Computed values

Calculations on CrB-type NbB in Cmcm with HSE (remark: without LO-TO splitting) yield a highest-frequency Γ mode without LO–TO splitting of 608 cm^-1.
With LDA, we obtain for CSi5 in P3m1 a theoretical electronic band gap of 0.0 eV.
Calculations on Na2Li in Cmcm with r²SCAN yield a V/N of 32 Å³ per atom.
Calculations on HgSnSe in Cmme with r2SCAN+rVV10 (remark: without LO-TO splitting) yield a highest-frequency Γ mode without LO–TO splitting of 147 cm^-1.